Computed values

compound	space group	method	remark	formation energy referenced to the Imma phases of AgCuCd and AgCuZn [meV per atom]
Ag2Cu2ZnCd	Imm2	optB88-vdW	doubtful: it includes the strain energy of another functional's geometry	0.239